First-principles data

We ran r2SCAN+SOC on Mg₂Pt [Fm3̄m] and found that its volume is 20.0 Å³ per atom.
When BN [Fmm2] (+1.8% shear strain between [001] and [010]) is calculated with HSE06+BSE, the binding energy of the lowest direct exciton is 0.748 eV, the energy of the lowest bright exciton is 5.068 eV and the refractive index at 589 nm with excitons is 2.193. When unstrained BN (cubic, F-43m) is measured, the refractive index is 2.11 (at 500 nm, 298 K). When unstrained BN (hexagonal, P63/mmc) is measured, the exciton binding energy is 130 meV.
We ran PBEsol on PdAlSrGe₂ [I4̄m2] and found that its density of states within about 0.2 eV of the Fermi level is 0.244 states/eV per atom, its Drude plasma energy (mean over directions) is 4.265 eV, its Drude plasma energy (in the basal plane) is 4.582 eV, its Drude plasma energy (along c) is 3.545 eV, its resistivity times mean free path, ρλ (mean over directions) is 20.28 10⁻¹⁶ Ω m² and its resistivity times mean free path, ρλ (in the basal plane) is 18.02 10⁻¹⁶ Ω m².
When ordered Sc₀.₂₅Al₀.₇₅N [P3m1] (-0.5% biaxial strain in the (0001) plane) is calculated with vdW-DF2, the volume is 11.9 Å³ per atom.
We ran PBEsol on Rh₂Ru₄WTa [C2/m] and found that its resistivity at 300 K is 13.0 μΩ cm.
When CaB₂S₄ [Cccm] is calculated with r2SCAN (remark: without LO-TO splitting), the highest zone-center phonon frequency is 800 cm⁻¹.
We ran PBEsol on Li₂SrSiSSe₃ [Cm] and found that its lowest optical phonon at the zone centre (negative if imaginary) is 77.10 cm⁻¹.
When delafossite LaCuO2 [R-3m] (+3% uniaxial strain along [11-20], other dimensions held) is calculated with MACE-MPA-0 (machine-learned potential), the energy relative to the unstrained cell is 7.695 meV/atom and the uniaxial stress, positive in tension is 4.359 GPa.
When CuIrSc₂ [Fm3̄m] is calculated with r2SCAN, the electron-phonon coupling constant λ is 0.276 and the electrons' mean free path at 300 K is 9.023 nm.
When CsCl₃ [R3̄m] is calculated with r2SCAN, the static dielectric constant is 8.4.
We ran HISS on Sn₃Ba₂O₈ [C2/m] (+1.5% biaxial strain in the (001) plane, other dimensions held) and found that its lowest optical phonon at the zone centre (negative if imaginary) is 100.4 cm⁻¹.
We ran LDA on antifluorite Mg₂C (+2.25% biaxial strain in the (110) plane) (remark: without LO-TO splitting) and found that its highest zone-center phonon frequency is 424 cm⁻¹.
We ran HSE06 on Al5P2AsSb2 [R3m] and found that its formation energy is -0.46 eV per atom.
We ran HISS on HgZn2TeSe2 [Imm2] and found that its calculated band gap is 1.31 eV.
When Pb₃S₂Se [Immm] is calculated with PET-OMAD-S (machine-learned potential), the volume is 26.6 Å³ per atom.
When Al₂ZnNiIr₂Zr₃ [Amm2] (on the lattice of Ti3Ir2NiZnAl2) is calculated with HSE12s, the calculated band gap is 0.00 eV.